indium arsenide, Si substituting for As, q = -1 by r2SCAN -> displacement of Si from the lattice site 0.00 Å
cubic boron arsenide in F-43m, Si substituting for B, q = +1 by r2SCAN -> displacement of Si from the lattice site 0.00 Å